short-circuited metal-ferroelectric-metal capacitor of P4mm BaTiO₃(001) with RuO₂-terminated SrRuO₃(001) as the metal, 17 cation planes thick, ending in BaO, cubic perovskite SrRuO3 strained to fit the film, abrupt single-domain model, with Ca in place of all the outermost cations at its top interface, polarized toward the top interface; LDA on r²SCAN+rVV10 geometries (remark: the same calculation in HSE06 missed its lab check; sensitive to spin; a band edge may be pinned at the Fermi level); electron barrier (interface that the polarization points away from) 0.77 eV; electron barrier (interface that the polarization points toward) 0.11 eV; hole barrier (interface that the polarization points away from) 0.99 eV; hole barrier (interface that the polarization points toward) 1.64 eV
TiSi₂ in Cmcm, No. 63, 0.2 at.% excess Ti; r²SCAN + transition-state theory with r²SCAN vibrations (remark: this method missed its lab check on diffusion in compounds; leaves out a mechanism that could be faster; a lower path may exist); Arrhenius activation energy at 300 °C of the net-transport (not tracer) diffusivity of Ti (along a) 5.04 eV; log10 of the net-transport (not tracer) diffusivity of Ti in cm²/s at 100 °C (along a) -65.2; log10 of the net-transport (not tracer) diffusivity of Ti in cm²/s at 300 °C (along a) -41.6; log10 of the net-transport (not tracer) diffusivity of Ti in cm²/s at 400 °C (along a) -35.0; prefactor of the net-transport (not tracer) diffusivity of Ti (along a) 500 cm²/s; activation volume of the net-transport (not tracer) diffusivity of Ti (along a) 1.99 atomic volumes
a single Cu adatom at a B step (with a triangular microfacet) of Pt(111); transition-state theory on r²SCAN+rVV10 with PBEsol's prefactor (remark: this method missed its lab check on barriers; the slab's magnetism may be an artefact; the prefactor is assumed, and may be tenfold off); rate per path of descending the step by exchange (25 °C) 0.18 s⁻¹; rate per path of descending the step by exchange (100 °C) 78 s⁻¹; rate per path of descending the step by exchange (250 °C) 80000 s⁻¹; rate per path of descending the step by exchange (400 °C) 3.7e+06 s⁻¹
clean Ru(0001) surface, F atom (bonded to 3 Ru of the surface; one of 3 alike) of reacted SF6 (split into F3S (on Ru) and 3 × F (on Ru)), coverage 0.99 per nm²; RPBE ΔSCF on r²SCAN+rVV10 geometries (remark: its lab check passed, but had no case like this; other products may be lower); core-level F 1s binding energy (from the Fermi level, calibrated to one measured line) 683.15 eV
gas-phase oxidative addition Ru(C2H5)Cp(CO) + SiH2Cl2 → Ru(SiH2Cl)(C2H5)CpCl(CO); ωB97X-D3(BJ) (remark: the bond is only partly broken in the product); reaction entropy at 298 K and 1 bar -184.7 J/(mol K); zero-point contribution to the reaction enthalpy 11.8 kJ/mol
amorphous In-Zn oxide (In:Zn = 1:5), In atom (neighbours O at 2.11, 2.12 and 2.18 Å; nearest metal Zn at 2.85 Å; 1.72 Å from the defect) with the most spin in its sphere at an O vacancy holding one H (charge 0; as H on metal; the missing O was bonded to 1 In and 2 Zn; nearest metals In at 1.7 Å, Zn at 2.2 Å, Zn at 2.5 Å, Zn at 2.6 Å and Zn at 3.1 Å); HSE06 on r²SCAN geometries (remark: a learned potential made the glass; this form is never the stable one in HSE06); net s spin on the atom (in its PAW sphere) 0.165 electrons; net p spin on the atom (in its PAW sphere) 0.101 electrons; net d spin on the atom (in its PAW sphere) 0.003 electrons
amorphous InGaZnO4, O atom (bonded to 2 In and 1 Ga; 3.01 Å from the defect) at an O vacancy holding one H (charge +1; as H on metal; the missing O was bonded to 3 In and 1 Ga; nearest metals In at 2.2 Å, Ga at 2.3 Å, In at 2.3 Å, In at 2.7 Å and Ga at 3.6 Å); LAK on r²SCAN geometries (remark: such values missed their lab check; a learned potential made the glass); quadrupole coupling C_Q of ¹⁷O 3.61 MHz
O solute occupying an interstitial site at a Σ75 (3 4̄ 0)/(2 1̄1 10) asymmetric boundary in bcc Mo, θ = 52.2°, site ranked 11 of 142 from the most stable by a learned potential, 0.67 solute atoms per nm²; r²SCAN + Landauer transport (remark: this method missed its lab check on pure metals' clean boundaries); specific resistance added to the clean boundary's 0.063 fΩ m²; specific resistance 1.01 fΩ m²; mean electron reflection probability (incident from the (3 -4 0) grain) 54.6 %; mean electron reflection probability (incident from the (2 -11 10) grain) 53.9 %; Landauer conductance per area 0.5386 ×10¹⁵ S/m²
the aqueous cleavage of the Si-C bond of SiF3-CH3 (a cluster model of a low-k organosilicate) by HF2⁻, 4 further explicit waters, etchant at 1 mol/L, associative path; r²SCAN-D4/SMD//B3LYP-D4 (remark: this method missed its lab check); Gibbs energy barrier at 25 °C (largest rise from the reactants or any minimum reached first) 94.3 kJ/mol; log10 of the Eyring rate per bond in s⁻¹ (25 °C, 1 mol/L of etchant) -3.7
gas-phase dissociative ionization e⁻ + Co(C2Me2)(CO)(NO) → Co(CO)(NO) + MeC≡CMe⁺ + 2 e⁻, C2Me2: 2-butyne; PBE0-D3(BJ)//ωB97X-D3(BJ) (remark: not checked against measurements); thermochemical threshold energy at 0 K 10.83 eV
unsupported (011) nanosheet comprising 8 cationic layers of orthorhombic Pca21-HfO₂, polar axis c, in-plane lattice relaxed, with areas as cut, bare, faces named by its polarization as cut; r²SCAN+rVV10 (remark: not checked against measurements; the film left that phase as it relaxed, and what it became depends on the search); excess energy per surface area (mean of both faces, relative to the crystal) 1.422 J/m²; energy relative to the bulk monoclinic (P21/c) phase 456.8 meV per cation; vacuum level at the polarization's positive face minus that at its negative face 0.00 eV
gaseous OsI3⁺, triplet, cation of: osmium triiodide; ωB97M-V//ωB97X-D3(BJ) (remark: the singlet is spin-contaminated, so the true gap is probably about twice this); electronic energy of the singlet relative to the triplet 0.36 eV
model SiOCH: methylated a-SiO₂, 2.8 Si-CH₃ nm⁻², 1.4 OH nm⁻², pentanenitrile adsorbed, 1.45 nm² cell, gas at 10 Pa; transition-state theory on ωB97M-V//r²SCAN+rVV10 (remark: not checked against measurements; one patch of a glass that a learned potential made; the slab may have a lower form); log10 of the equilibrium fractional coverage by the intact molecule, ignoring reactions (250 °C) -5.1
F at the coincidence-site interface joining Mo(001) to TiN(001), one solute atom per 0.79 nm², matched at 8:9 surface cells, rotated by 45°, TiN strained by -0.7% and -0.7%; RPBE (remark: the same calculation in r2SCAN missed its lab check; an idealized interface, with no sites tried inside the TiN); Rice-Wang change in the work of separation per solute atom (negative if embrittling) (solute on the Mo fracture surface) -2.35 eV
amorphous gallium zinc oxide with an atomic Ga:Zn ratio of 2:1, Ga atom (neighbours O at 1.86, 1.89, 1.91, 1.91 and 2.29 Å; nearest metal Ga at 2.83 Å; 4.52 Å from the defect) at an O vacancy (charge +1; the missing O was bonded to 2 Ga and 1 Zn; nearest metals Zn at 1.9 Å, Ga at 1.9 Å, Ga at 2.5 Å, Ga at 3.1 Å and Ga at 3.2 Å); DFT (r2SCAN) (remark: not checked against measurements; a learned potential made the glass; this method's Ga and In couplings were 30 to 70% too small in two measured radicals; the isotropic part lacks core polarization; this form is never the stable one in HSE06); isotropic ⁶⁹Ga hyperfine coupling 50.8 MHz; principal ⁶⁹Ga hyperfine value (smallest in size) 48.9 MHz; principal ⁶⁹Ga hyperfine value (middle in size) 49.3 MHz; principal ⁶⁹Ga hyperfine value (largest in size) 54.3 MHz
otherwise H-terminated Si(001)-(2×1) with rebonded SB steps, reaction PH2C(CH3)3(g) → PHC(CH3)3* + H* (dissociative adsorption) at two neighbouring rebonded atoms at a step's foot (bare Si and bare Si), 4.73 nm² cell; r²SCAN+rVV10; length of the new P-Si bond in the product 2.26 Å; length of the new H-Si bond in the product 1.49 Å
hexagonal BN, substitutional Au on the B site (Au_B); hybrid DFT (HSE06); zero phonon line (hole capture at charge -1) 2.94 eV; relaxation energy (hole capture at charge -1) 0.37 eV; mean phonon energy (hole capture at charge -1) 126 meV; lower bound on the Huang Rhys factor (hole capture at charge -1) 3.0; classical barrier to nonradiative capture (hole capture at charge -1) 4.44 eV; emission peak if radiative (hole capture at charge -1) 2.57 eV
Zr₅CuBi₃ in P6₃/mcm, No. 193, r2SCAN structure; PBEsol + Boltzmann transport with a constant mean free path (remark: the same calculation in r2SCAN missed its lab check; so anisotropic that a polycrystal's value can lie far from the mean); ordinary weak-field Hall coefficient at 295 K (negative if electron-like) (field along a) 4.30 ×10⁻¹⁰ m³/C; ordinary weak-field Hall coefficient at 295 K (negative if electron-like) (field along c) -12.5 ×10⁻¹⁰ m³/C; ordinary weak-field Hall coefficient at 295 K (negative if electron-like) (averaged over directions) -1.31 ×10⁻¹⁰ m³/C
interstitial copper impurity in amorphous hydrogenated carbon (a-C:H, 36% H), charge -1, Fermi level at mid-gap, mean over cells' lowest sites; PBEsol on r²SCAN geometries (remark: not checked against measurements; the glass is a bond-switching model; the glass settled further in some cells); solution energy (against bulk Cu) 2.45 eV; solution energy (against a free Cu atom) -1.62 eV
(2×2)-O_fcc/Ir(111) at θ_O = 0.25, C atom (in C9H15Pt; bonded to 3 H and Pt; 4.0 Å above the adsorbate-free surface's top heavy atom; one of 2 alike) of the adsorbed product of the step Pt(MeCp)Me3 → C9H15Pt* + H* (Pt(MeCp)Me3 dissociates at a C-H bond of the ring's methyl), coverage 0.98 per nm²; r²SCAN ΔSCF on r²SCAN+rVV10 geometries (remark: not checked against measurements; the product may have lower forms); initial-state part of the C 1s shift (relative to C bonded to 3 H and Pt in gaseous Pt(MeCp)Me3, after adding the adsorbate-free surface's work function) 1.84 eV
single gas-phase pair of neutral Pd and W atoms, lowest electronic state found; scalar-relativistic r²SCAN; energy of the next electron configuration found above the lowest (0.45 Å apart) 0.29 eV; energy of the next electron configuration found above the lowest (0.5 Å apart) 0.57 eV; energy of the next electron configuration found above the lowest (0.6 Å apart) 0.83 eV; energy of the next electron configuration found above the lowest (0.7 Å apart) 0.35 eV; energy of the next electron configuration found above the lowest (0.8 Å apart) 0.28 eV; energy of the next electron configuration found above the lowest (0.9 Å apart) 0.59 eV
an adatom of Cl on free-standing monolayer 1T-HfS2; r²SCAN+rVV10 + spin-orbit coupling (remark: one charge is never the lowest in HSE06 (negative U); such values missed their lab check); transition level above valence band (+1/0) 0.86 eV; transition level below conduction band (+1/0) 0.71 eV; transition level relative to the vacuum level (+1/0) -5.78 eV; transition level above valence band (0/-1) 0.19 eV; transition level below conduction band (0/-1) 1.37 eV; transition level relative to the vacuum level (0/-1) -6.45 eV
gaseous Ga(CH3)3; r²SCAN+rVV10; dimerisation energy (per dimer, negative if bound) -0.46 eV
ordered Hf₀.₅Zr₀.₅O₂ in Cmmm, No. 65, interstitial P (Pᵢ); DD-RSH-CAM (remark: a lower state may be missing; a further charge may be stable; this method missed its lab check); highest stable charge 5 e; lowest stable charge -5 e
Zn(C₂H₅)* → Zn* + C₂H₅* on W(110); RPBE//rev-vdW-DF2 (remark: this method puts whole depositions too far uphill); reaction energy (each species adsorbed separately) -0.17 eV
gaseous BiPh, name: phenylbismuth; B2GP-PLYP-D3(BJ)//ωB97X-D3(BJ) (remark: not checked against measurements); vertical ionization energy 7.16 eV; adiabatic ionization energy 7.15 eV; vertical electron affinity 1.21 eV; adiabatic electron affinity 1.29 eV; anion vertical detachment energy 1.25 eV
single gas-phase pair of neutral S and Ru atoms, lowest electronic state found, classical scattering by the repulsive part of the potential, by centre-of-mass energy; scalar-relativistic Hartree-Fock (remark: not checked against measurements); momentum-transfer cross section (at 100 eV) 3.73 Å²; momentum-transfer cross section (at 300 eV) 2.34 Å²; momentum-transfer cross section (at 1000 eV) 1.21 Å²; momentum-transfer cross section (at 3000 eV) 0.582 Å²
reaction Rh(C2H4)2(acac)(g) + 7 O2(g) → Rh(s) + 7 CO2(g) + 2 CO(g) + 15/2 H2(g), acac: acetylacetonate; optB88-vdW//rev-vdW-DF2 (remark: this method missed its lab check, putting depositions too far uphill); electronic reaction energy -24.86 eV; reaction free energy with each gas at 1 bar (200 °C) -31.15 eV; reaction free energy with each gas at 1 bar (300 °C) -32.18 eV; reaction free energy with each gas at 1 bar (400 °C) -33.23 eV
the reaction C2H5* → CH3* + CH2* on Si-terminated tetragonal WSi2(112); harmonic transition-state theory on RPBE//rev-vdW-DF2 (remark: the surface itself rearranges); log10 of the backward rate constant in s⁻¹ (300 °C, per site at unit coverages) -10.4
amorphous indium gallium oxide with an atomic In:Ga ratio of 3:1, O atom (bonded to 2 In and 1 Ga at 1.85 to 2.26 Å), defect-free, quenched sample 3; HSE06 on r²SCAN geometries (remark: such values missed their lab check; a learned potential made the glass); quadrupole coupling C_Q of ¹⁷O -3.10 MHz
CF₃CCHC(CF₂)O on Al-terminated θ-CuAl₂(001); optB88-vdW//rev-vdW-DF2 (remark: the same calculation in rev-vdW-DF2 missed its lab check); formation energy (against H2O(g), CH4(g), HF(g) and H2(g)) 6.47 eV
gaseous GeH3(NCO), name: (isocyanato)germane; ωB97X-D3(BJ); zero-point energy 1.015 eV; highest harmonic wavenumber 2367 cm-1